DFT-r2SCAN predicts that Si3C2Ge [I-4m2] (-3% biaxial strain in the (100) plane) has a unit-cell edge length c of 14.24 angstrom, a crystal density of 3.922 g/cm³, an avg. NN distance r_NN of 1.965 angstrom, a min. Ge–1NN distance of 2.259 angstrom, a first-shell Ge bond distance (max.) of 2.275 angstrom and a strain along the (100) plane normal of 2.793 %. DFT-PBEsol gives BaSrCu4O4 [I-4m2] (remark: doubtful) a unit-cell edge length c of 9.864 angstrom. DFT-r2SCAN predicts that LuAgSSe [R-3m] (biaxially strained by -3% in the (11-20) plane) has a unit-cell edge length c of 32.35 angstrom, a crystal density of 7.418 g/cm³, an avg. NN distance r_NN of 2.654 angstrom, a min. Se–1NN distance of 2.699 angstrom, a first-shell Se bond distance (max.) of 3.110 angstrom and a strain along the (11-20) plane normal of 4.272 %. In the lab, unstrained PbO2 (P42/mnm) shows a density of 9.38 g/cm³ (given as specific gravity). In the lab, unstrained PbO2 (β, rutile type, P42/mnm) shows a = 4.956, c = 3.387 Å. DFT-r2SCAN gives beta-PbO2 ([100] axis strained uniaxially by +1.5%) a unit-cell edge length c of 3.395 angstrom, a crystal density of 9.359 g/cm³, an avg. NN distance r_NN of 2.173 angstrom, a min. O–1NN distance of 2.173 angstrom, a first-shell O bond distance (max.) of 2.177 angstrom and a mean transverse strain ε_trans of -0.591 %. DFT-HSE06 predicts that AgInTe2O8 [C2/m] (biaxially strained by +3% in the (001) plane) (remark: doubtful: two programs disagree under PBEsol) has a unit-cell edge length c of 7.697 angstrom. DFT-r2SCAN predicts that MgCdPd3Si [R3m] ([1-100] axis strained uniaxially by -1.6%) has a unit-cell edge length c of 11.28 angstrom, a crystal density of 8.340 g/cm³, an avg. NN distance r_NN of 2.564 angstrom, a min. Si–1NN distance of 2.443 angstrom, a first-shell Si bond distance (max.) of 2.454 angstrom and a mean transverse strain ε_trans of 0.492 %. DFT-r2SCAN gives Mg2CdZn2O5 [R-3m] (-0.75% uniaxial strain along [1-100]) a unit-cell edge length c of 37.88 angstrom, a crystal density of 6.060 g/cm³, an avg. NN distance r_NN of 2.133 angstrom, a min. O–1NN distance of 2.096 angstrom, a first-shell O bond distance (max.) of 2.330 angstrom and a mean transverse strain ε_trans of 0.210 %. Experiment gives unstrained PtS2 (CdI2 type (C6), P-3m1) a = 3.54, c = 5.02 Å. Experiment gives unstrained PtS2 (P-3m1) a density of 7.66 g/cm³ (298 K). HSE06+D3 predicts that 1T-PtS2 (biaxially strained by -1.5% in the (10-10) plane) has a unit-cell edge length c of 5.095 angstrom, a crystal density of 7.890 g/cm³, an avg. NN distance r_NN of 2.363 angstrom, a min. S–1NN distance of 2.363 angstrom and a first-shell S bond distance (max.) of 2.372 angstrom.